Computed values

HfCd in P4/nmm, on the lattice of HfAg by HSEsol -> calculated band gap 0.0 eV
Ti3Te in Pm-3n, -1% uniaxial strain along [001] by HSE06 hybrid DFT -> calculated band gap 0.0 eV